Q: What does r2SCAN+rVV10 give for FeSb8(BF4)7F36 (Pm) (remark: the magnetic order is undecided)?
A: The magnetic moment per atom is 0.0 μB per atom.

Q: What does DFT (r2SCAN) give for Zr4Sn3SiTe4 (P-42m)?
A: The magnetic moment per atom is 0.0 μB per atom.

Q: What does r2SCAN+rVV10 give for NaBeAs (P6_3/mmc)?
A: The magnetic moment per atom is 0.0 μB per atom.

Q: What does DFT (r2SCAN) give for ScGaS2 (R-3m)?
A: The magnetic moment per atom is 0.0 μB per atom.

Q: What does DFT (r2SCAN) give for TiV2AlB4 (P6_3/mmc)?
A: The magnetic moment per atom is 0.0 μB per atom.

Q: What does DFT (r2SCAN) give for CsHf2O3N (Imm2)?
A: The magnetic moment per atom is 0.0 μB per atom.

Q: What does r2SCAN+D4 give for GeTeO4 (P2_1/m)?
A: The magnetic moment per atom is 0.0 μB per atom.

Q: What does DFT (r2SCAN) give for Zn15Ti16GeO48 (R3)?
A: The magnetic moment per atom is 0.0 μB per atom.

Q: What does HSE06+D3 give for chalcopyrite Ga2SbAs?
A: The magnetic moment per atom is 0.0 μB per atom.

Q: What does hybrid DFT (HSE06) give for Zn4Ti3Ge3O16 (R32)?
A: The magnetic moment per atom is 0.0 μB per atom.

Task: estimate the DFT (r2SCAN) result for Ti6O7 (Fm-3m).
Answer: magnetic moment per atom 0.0 μB per atom

Q: What does DFT (r2SCAN) give for Ca3Al22N24 (P-3m1)?
A: The magnetic moment per atom is 0.0 μB per atom.